Task: estimate the r2SCAN+rVV10//rev-vdW-DF2 result for the reaction CH3Cl* → CH3* + Cl* on Mo/Si-terminated tetragonal MoSi2(110) (remark: the same calculation in rev-vdW-DF2 missed its lab check).
Answer: activation barrier from the adsorbed reactant 0.68 eV and energy of the transition state relative to the gas-phase reactant -0.10 eV

Task: estimate the HISS result for an O vacancy with added N near the interface of orthorhombic Hf0.5Zr0.5O2(100) on amorphous Al2O3 (z = 0.7 Å into amorphous Al2O3, with z = 0 at interface 1) (remark: one site in one model; a metastable level in HSE06; the passivant doesn't stay bonded at the defect; the same calculation in HSE06 missed its lab check).
Answer: transition level above valence band of orthorhombic Hf0.5Zr0.5O2 (+4/+3) 2.08 eV

Q: What does hybrid DFT (HSE06) give for near-interface H interstitial in the m-ZrO2(001)/a-SiO2 stack (on the a-SiO2 side, 0.7 Å from interface 1, bonds: 1 O at charge +1, 1 Si at charge -1) (remark: one site in one model; one charge is only metastable; its depth differs with its charge; this method missed its lab check)?
A: The transition level above valence band of monoclinic ZrO2 (+1/0) is 6.39 eV, the transition level below conduction band of monoclinic ZrO2 (+1/0) is -1.18 eV, the transition level above valence band of amorphous SiO2 (+1/0) is 6.93 eV and the transition level below conduction band of amorphous SiO2 (+1/0) is 0.54 eV.

Q: What does HISS give for V_O+N near the SiO2/4H-SiC polar-face interfaces (d = 0.9 Å into a-SiO2 from interface 1, 4H-SiC(0001) Si face / a-SiO2) (remark: one site in one model; shallow levels aren't counted; its rebonding leaves an atom further out short of a bond)?
A: The stable charge with the Fermi level at the VBM of 4H-SiC is 1 e and the stable charge with the Fermi level at the CBM of 4H-SiC is -1 e.

Task: estimate the r2SCAN molecular dynamics result for one impact of a neutral 35 eV Ar atom on initially clean buckled-dimer Si(100)-p(2×2) with 10.2 Cl atoms added per nm² (incident along the surface normal, on a trajectory passing 1.55 Å from the Cl atom 0.7 Å below the top and 1.81 Å from the Cl atom 1.9 Å below the top, substrate at 0 K, depth measured down from the topmost host atom, negative above it) (remark: one trajectory, not a mean).
Answer: distance from the projectile to its nearest atom (at 1 fs) 3.66 Å, distance from the projectile to its nearest atom (at 6 fs) 3.09 Å, distance from the projectile to its nearest atom (at 11 fs) 2.55 Å, distance from the projectile to its nearest atom (at 16.1 fs) 2.11 Å, distance from the projectile to its nearest atom (at 21.5 fs) 1.89 Å and distance from the projectile to its nearest atom (at 27.4 fs) 2.10 Å

Task: estimate the HSE06 on r2SCAN geometries result for a Ga atom (neighbours O at 1.83, 1.84 and 1.95 Å; H at 1.52 Å; nearest metal In at 3.11 Å; 1.52 Å from the defect) at an O vacancy holding two H (charge 0; as two H on metals; the missing O was bonded to 2 In and 2 Ga; nearest metals Ga at 2.2 Å, In at 2.3 Å, In at 2.4 Å, Ga at 2.5 Å and In at 3.4 Å) in amorphous phase of In-Ga-Zn-O with 2:3:1 cation stoichiometry (remark: such values missed their lab check; a learned potential made the glass; the sign means little, as η is near 1).
Answer: quadrupole coupling C_Q of ⁷¹Ga 29.2 MHz and field-gradient asymmetry η 0.88

Task: estimate the r2SCAN molecular dynamics result for the recoil ejection of Al from the surface of initially bare Al(100), then modified (added F: 0.8 per nm²) (kick along the outward normal to the Al atom, which has 8 Al-Al and 1 Al-F bonds to the surface and lies 1.16 Å below the highest atom, 1.27 nm² cell at 0 K, one trajectory after a recoil of 4.996 eV).
Answer: force pulling the Al back (at 81.45 fs) 0.88 eV/Å, force pulling the Al back (at 102.83 fs) 0.68 eV/Å and force pulling the Al back (at 125.72 fs) 0.33 eV/Å

Task: estimate the r2SCAN+rVV10 result for a shorted capacitor of wurtzite Al0.67Sc0.33N (0001) between Ti-ended TiN(111) electrodes (8 cation planes thick, ordered alloy with zigzag chains of the rarer cation, rock-salt TiN strained to fit the film, abrupt single-domain model, with Hf in place of all the outermost cations at its top interface, polarized away from the top interface, planes counted from the interface that the polarization points away from) (remark: not checked against measurements; the electrode is strained by up to 5.6%).
Answer: density of states at the Fermi level in cation plane 7 0.0061 per eV per cation and density of states at the Fermi level in cation plane 8 0.022 per eV per cation

Task: estimate the HSE06 (relaxed in HSE06) + transition-state theory with r2SCAN prefactors result for oxygen vacancy (V_O) in amorphous indium gallium zinc oxide with In:Ga:Zn = 1:2:1 (site-averaged) (remark: a learned potential made the glass; not checked against measurements).
Answer: log10 of the lowest-barrier hop's rate per second (charge +2, the vacancy moves, at 100 °C) 4.8

Q: What does rev-vdW-DF2 give for *MoO2I2 + *H → *MoO2I + *HI on Mo(111) (remark: this method puts whole depositions too far uphill; a bond is so stretched that an adsorbate may be little more than its pieces; a pose with a barely broken bond is lower)?
A: The reaction energy (each species adsorbed separately) is 2.28 eV.

Task: estimate the DD-RSH-CAM result for a ruthenium dopant on a cadmium site in ordered Mg0.75Cd0.25Te (space group P-43m) (chemically ordered alloy).
Answer: zero phonon line (hole capture at charge -1) 2.11 eV, relaxation energy (hole capture at charge -1) 0.17 eV, emission peak if radiative (hole capture at charge -1) 1.94 eV and emission width at 300 K (hole capture at charge -1) 0.22 eV

Task: estimate the rev-vdW-DF2 result for ZrHF3 adsorbed on Al-terminated D023-ZrAl3(110).
Answer: shortest bond from adsorbate Zr to surface Zr 2.90 Å, shortest bond from adsorbate Zr to surface Al 2.94 Å, shortest bond from adsorbate F to surface Al 1.89 Å, shortest bond from adsorbate H to surface Al 1.76 Å, longest Zr-F bond length within the adsorbate 2.15 Å and Zr-H bond length within the adsorbate 2.02 Å